Computed values

compound, case, theory, remark, result
bare (101)-oriented anatase TiO2 substrate, "ordered monolayer of the carboxylic acid C12H24O3 (R-COOH → RCOO* + H*, R = 11-hydroxyundecyl, H* on a surface anion), molecules packed at 5.17 per nm², 2 to a cell", BEEF-vdW on rev-vdW-DF2 geometries, not checked against measurements, "average reaction energy per adsorbate (uncoated surface and gas as reference, negative = favourable) -1.49 eV"
clean Rh(111), "ordered monolayer of the carboxylic acid C11H5F17O2 (R-COOH → RCOO* + ½ H2, R = 1H,1H,2H,2H-perfluorodecyl), molecules packed at 2.68 per nm², 1 to a cell", rev-vdW-DF2, not checked against measurements, "average reaction energy per adsorbate (uncoated surface and gas as reference, negative = favourable) -1.56 eV; area-normalized reaction energy with respect to the uncoated substrate and the vapor (negative values favorable) -4.2 eV/nm²; Φ_bare 5.45 eV"